Simulation summary

At the PBE level, Pd$_4$Ni$_4$Mo [I4/mmm, #139] shows a volume of 13.4 Å³/atom.